At the GGA-PBEsol level, hafnium replacing carbon in 4H-SiC (4H crystal, +2 charged defect, Hf relaxes away from the C h-site, interstitial-like with an adjacent vacancy) (remark: from a small supercell, whose images affect the defect strongly) shows a Hf–C distance (3rd to 4th nearest C among the neighbors of Hf and of its initial site) of 2.44 angstrom, a k_stretch(Hf–C) for the 3rd–4th closest C to Hf among those adjacent to it or to its initial site of 3.0 eV/Å², a length of the 4th to 5th shortest Hf···Si contacts among Si atoms neighboring Hf or its site before relaxation of 2.48 angstrom, a radial force constant for the 4th to 5th shortest Hf–Si contacts (counting Si atoms neighbouring Hf or its unrelaxed site) of 10.2 eV/Å², a hafnium–silicon separation for the 6th closest Si in the combined coordination environment of Hf and its unrelaxed site of 3.14 angstrom and a Hf–Si bond-stretching force constant (6th closest Si atom among the neighbours of Hf and of its original site) of -0.3 eV/Å².